DFT results

At the ωB97M-V//ωB97X-D3(BJ) level, the gas-phase dissociation IrMeF2⁻ → IrF2⁻ + CH3 (remark: not checked against measurements) shows a dissociation energy at 0 K of 2.09 eV.
According to ωB97M-V//ωB97X-D3(BJ), the gas-phase dissociation InMe3(CO)⁻ → InMe2(CO)⁻ + CH3 (remark: not checked against measurements) has a dissociation energy at 0 K of 1.99 eV.
According to ωB97M-V//ωB97X-D3(BJ), the gas-phase dissociation CaS⁻ → Ca + S⁻ (remark: not checked against measurements) has a dissociation energy at 0 K of 2.46 eV.
According to ωB97M-V//ωB97X-D3(BJ), the gas-phase dissociation AsH2(OH)⁺ → AsH(OH) + H⁺ (remark: not checked against measurements) has a dissociation energy at 0 K of 6.93 eV.
At the ωB97M-V//ωB97X-D3(BJ) level, the gas-phase dissociation AlCl2(OSiMe3)⁺ → AlCl2 + OSiMe3⁺ (rearranged) (remark: not checked against measurements) shows a dissociation energy at 0 K of 2.34 eV.
At the ωB97M-V//ωB97X-D3(BJ) level, gas-phase fragmentation of the WClBr4⁻ anion to Br⁻ and neutral WClBr3 (remark: not checked against measurements; far from the other functionals) shows a dissociation energy at 0 K of 2.32 eV.
At the ωB97M-V//ωB97X-D3(BJ) level, removal of one neutral fluorine atom from GaFBr⁺ in vacuum to leave GaBr⁺ (remark: not checked against measurements) shows a dissociation energy at 0 K of 4.25 eV.
At the ωB97M-V//ωB97X-D3(BJ) level, the gas-phase dissociation Zr(OiPr)⁺ → Zr⁺ + OiPr (remark: not checked against measurements; an atom's spin-orbit lowering may be too small) shows a dissociation energy at 0 K of 5.50 eV.
At the ωB97M-V//ωB97X-D3(BJ) level, removal of one neutral hydrogen atom from SnHI⁺ in vacuum to leave SnI⁺ (remark: not checked against measurements) shows a dissociation energy at 0 K of 0.80 eV.
At the ωB97M-V//ωB97X-D3(BJ) level, formation of the FeCl(CO)2⁻ product ion from gas-phase FeCl(CO)3⁻ by CO loss (remark: not checked against measurements; the double hybrid and the other functionals disagree; spin-contaminated) shows a dissociation energy at 0 K of 1.19 eV.
According to ωB97M-V//ωB97X-D3(BJ), the gas-phase dissociation MoCl3(OEt)⁺ → MoCl3 + OEt⁺ (rearranged) (remark: not checked against measurements) has a dissociation energy at 0 K of 1.39 eV.
At the ωB97M-V//ωB97X-D3(BJ) level, the gas-phase dissociation InMeCl2⁺ → InMeCl⁺ + Cl (remark: not checked against measurements) shows a dissociation energy at 0 K of 1.00 eV.